DFT results

Q: What does PET-OMAD-S (machine-learned potential) give for ordered AuTe₀.₅S₀.₅ (space group Cmc2₁, No. 36)?
A: The compression modulus is 31 GPa.

Task: estimate the HSE result for Mg₂ScSn (space group P4/mmm, No. 123).
Answer: compression modulus 60 GPa

Q: What does GGA-PBEsol give for HgMg3STe3 (space group P3m1)?
A: The compression modulus is 40 GPa.

Q: What does GGA-PBEsol give for Pd₂CuAu (space group P4/mmm, No. 123)?
A: The compression modulus is 189 GPa.

Q: What does GGA-PBEsol give for GaAl5N5Sb (space group R3)?
A: The compression modulus is 141 GPa.

Q: What does PET-OMat-S (machine-learned potential) give for BaCa₃BiTe₂Br (space group Immm, No. 71)?
A: The compression modulus is 28 GPa.

Q: What does r²SCAN give for NbIrPb (space group F-43m, No. 216)?
A: The compression modulus is 173 GPa.

Q: What does PET-MAD-S 1.6 (machine-learned potential) give for Rh₂PdAl (space group I4/mmm, No. 139)?
A: The compression modulus is 202 GPa.

Task: estimate the PET-OMat-S+D3(BJ) (machine-learned potential) result for NaSnAs (space group P6₃mc, No. 186).
Answer: compression modulus 28 GPa

Task: estimate the MACE-MPA-0 (machine-learned potential) result for K₂ZrRuO₆ (space group Fm-3m, No. 225).
Answer: compression modulus 142 GPa

Task: estimate the GGA-PBEsol result for BaPdO3 (space group C2/m).
Answer: compression modulus 83 GPa

Q: What does SevenNet-l3i5 (machine-learned potential) give for CaZrIr₂ (space group P4/mmm, No. 123)?
A: The compression modulus is 97 GPa.